{"formula": "*N2H4 → *NH2NH + *H on Ru(0001) predosed with oxygen to 5.9 atoms nm⁻²", "case": "1.02 nm² surface supercell", "xc": "optB88-vdW//rev-vdW-DF2", "remark": "the same calculation in rev-vdW-DF2 missed its lab check on clean surfaces' barriers; any barrier to entering the layer is left out", "transition-state level on the energy profile, with the gas-phase reactant as zero [eV]": -0.69}